tetragonal strontium chromium arsenide SrCr₂As₂ (space group I4/mmm), neutral antisite Cr on the As sublattice, 25-atom cell, μi = μi(pure element) by PET-OMat-S (machine-learned potential) (remark: not the ground state) → formation energy E_f 2.77 eV
tetragonal aluminum monoxycarbide (space group I-42d), neutral He in an interstitial position, 32-atom cell, μi = μi(pure element) by DFT-PBEsol → formation energy E_f 2.20 eV
tetragonal magnesium zinc oxide Mg₅ZnO₆ (space group P4/mmm), Zn-site Au, site fraction 1/4 by DFT-HSE06 (remark: doubtful) → total spin magnetic moment of the cell 0.000 Bohr magnetons, maximum local spin moment 0.000 Bohr magnetons
tetragonal cadmium zinc selenide Cd₃ZnSe₄ (space group I-42m) by DFT-PBEsol → Voigt–Reuss–Hill shear modulus 18.24 GPa, VRH-averaged elastic modulus E 49.36 GPa, elastic modulus C11 70.35 GPa, elastic modulus C12 48.76 GPa, elastic modulus C13 48.75 GPa, elastic modulus C33 69.86 GPa
tetragonal strontium platinum nickel germanide Sr₂PtNi₃Ge₄ (space group P-4m2), neutral Ge vacancy defect (site 2 of 3), 30-atom supercell by DFT-r2SCAN → density of states N(E) averaged over approximately EF ± 0.4 eV 0.620 states/eV per atom
orthorhombic Ti₂BN (space group Cmcm), (100) slab, 7.8-Å-thick slab by HSE12s → density of states N(E) averaged over approximately EF ± 0.2 eV 0.345 states/eV per atom
hexagonal Ta₄InC₂P (space group P-6m2) by OFR2 → density of states N(E) averaged over approximately EF ± 0.4 eV 0.374 states/eV per atom
Zr4AgAu3Zn8 (space group Imm2) by PET-OMAD-S (machine-learned potential) → K0 118 GPa
orthorhombic SrInSn₄ intermetallic (space group Immm), (010) slab, 14.0-Å-thick slab by rVV10 (remark: doubtful: it includes the strain energy of another functional's geometry) → surface energy per unit area 0.71 J m⁻²
monoclinic calcium thallium iodide CaTl₂I₄ (space group C2/m), (100) slab, 19.6-Å-thick slab by DFT-PBEsol (remark: doubtful: the cells may differ in a second way, such as a distortion that only some of them made, so their differences needn't come from the stated change) → E_vac − E_CBM 3.17 eV
SrRhO6I (space group P312), neutral Cu interstitial, 27-atom cell by DFT-r2SCAN → calculated largest eigenvalue gap in the neighborhood of the Fermi level 0.992 eV, calculated occupied-unoccupied gap 0.000 eV
tetragonal barium titanium ruthenium oxide Ba₂TiRuO₆ (space group P4/mmm), neutral antisite Ti on the Ba sublattice, 30-atom supercell by DFT-r2SCAN → density of states N(E) averaged over approximately EF ± 0.4 eV 0.197 states/eV per atom, spin polarization around the Fermi energy -67.76 %, total spin magnetic moment of the cell 4 Bohr magnetons, maximum local spin moment 0.913 Bohr magnetons
hexagonal zirconium diselenide (space group P6₃mc), Se-site Te (site 2 of 2), site fraction 1/16 by r²SCAN+D3(BJ) → a 3.805 Å, c lattice constant 12.61 Å, doped-site bond distance d_avg, averaged over the 3 nearest neighbours 2.899 Å, relative change in volume per atom 1.684 %
In5Al (space group Fmmm), neutral In vacancy (10-fold site), 24-atom cell by HISS → density of states N(E) averaged over approximately EF ± 0.4 eV 0.411 states/eV per atom
SrPd2Bi2 (space group P-1), neutral Pd vacancy (9-fold site), 30-atom cell, from the pure elements by DFT-r2SCAN → formation energy E_f 0.82 eV
MgZrN2 (space group I41/amd), (101) surface, 8.0 Å film by r²SCAN+SOC → surface energy per unit area 1.66 J m⁻²
trigonal Mg₃RhAg₂ intermetallic (space group P-3m1), neutral Rh vacancy defect, 48-atom cell, μi = μi(pure element) by DFT-r2SCAN → formation energy E_f 1.16 eV
tetragonal LaRhNiSnSb (space group P4/nmm) by DFT-r2SCAN → formation energy per atom -0.81 eV per atom
wolframite-type scandium tantalate (space group P2/c), O-site As (next to 2 Sc and 1 Ta), site fraction 1/16 by DFT-PBEsol → ΔE_sub 8.01 eV
monoclinic Si₂SSe₃ (space group Cm), Se-site Sb (site 3 of 3), site fraction 1/18 by rVV10 → total spin magnetic moment of the cell 1 Bohr magnetons, maximum local spin moment 0.297 Bohr magnetons
monoclinic NbWAl₆ intermetallic (space group C2/m) by DFT-r2SCAN → a 9.214 Å, lattice constant b 3.852 Å, c lattice constant 7.550 Å
SrAl2O4 (space group P63), P substituting for O (site 2 of 4), 1 in 24 by DFT (LDA) → total spin magnetic moment of the cell 1 Bohr magnetons, maximum local spin moment 0.317 Bohr magnetons
monoclinic aluminum tantalum carbide Al₄Ta₂C₅ (space group C2/m) by r²SCAN+SOC → density of states N(E) averaged over approximately EF ± 0.4 eV 0.136 states/eV per atom
hexagonal Mn₂AsSb (space group P-6m2), Sb-site Bi, 16.7% Bi substitution by DFT-PBEsol → a 3.741 Å, c lattice constant 5.616 Å, doped-site bond distance d_avg, averaged over the 6 nearest neighbours 2.716 Å, relative change in volume per atom 1.197 %
rhombohedral Al₇P₃AsSb₃ (space group R3m), P-site S (site 2 of 3), site fraction 1/9 by DFT-r2SCAN → ΔE_sub 0.47 eV
hexagonal lanthanum copper oxide LaCuO₂ (space group P6₃/mmc), La-site Lu, site fraction 1/8 by r²SCANh → calculated largest eigenvalue gap in the neighborhood of the Fermi level 3.639 eV, calculated occupied-unoccupied gap 3.639 eV
rhombohedral nickel (space group R-3m) by DFT-HSE06 → calculated electronic band gap 0.00 eV; vs observed: Ni (phase not stated): band gap = 0 eV (a metal, no gap)
monoclinic copper mercury oxide CuHgO₂ (space group C2/m), (010) slab, 4.5-Å-thick slab by DFT-PBEsol → valence band maximum below the vacuum level 5.23 eV
In2GaP2Sb (space group Imm2), (010) surface, 6.3 Å film by PET-OMat-S (machine-learned potential) → surface energy per unit area 0.60 J m⁻²
tetragonal KNaCdSnS₄ (space group I-4), Cd-site Au, site fraction 1/4 by HSEsol → calculated occupied-unoccupied gap 1.093 eV, total spin magnetic moment of the cell 1 Bohr magnetons, maximum local spin moment 0.328 Bohr magnetons
Sn3Ge2Si (space group I-4m2), (100) surface, 8.6 Å film, hydrogen-capped by PBEsol+D3 → valence band maximum below the vacuum level 4.48 eV
orthorhombic Cd₄STe₃ (space group Pmn2₁), Cd-site Hg (site 3 of 3), site fraction 1/16 by LC-ωPBE → calculated largest eigenvalue gap in the neighborhood of the Fermi level 6.149 eV, calculated occupied-unoccupied gap 6.149 eV